Q: What does HISS give for a regular As-As bond near the interface of Al2O3 on As-terminated In0.5Ga0.5As(001) (1.2 Å into the In0.5Ga0.5As from interface 1, the upper As-terminated (001) face of In0.5Ga0.5As against Al2O3, total charge 0, reaction: among the atoms of As-As + HCl, a step that breaks As-As and As-H and forms As-As and As-H) (remark: one path at one site in one model; not checked against measurements)?
A: The relative energy of the initial state (zero: separated neutral site and HCl gas molecule) is -0.83 eV and the energy of the final state with respect to the neutral site plus free HCl is -1.66 eV.